{"compound": "β-Si3N4(0001) with 6.0 F and 6.0 NH per nm²", "system": "recoil ejection of SiF from the surface, kick 25° from the outward normal at a random open azimuth to the group SiF as a whole, which has 3 Si-N bonds to the surface and whose Si lies 1.28 Å below the highest atom, 1.50 nm² cell at 0 K", "method": "r²SCAN", "mean length of its Si-N bonds to the surface (before the kick) [Å]": 1.71, "Si-F bond length within the group (before the kick) [Å]": 1.60, "total Bader charge of the group (before the kick) [e]": 2.27, "Bader charge of the kicked Si (before the kick) [e]": 3.13, "mean Bader charge of the N bonded to it (before the kick) [e]": -2.20}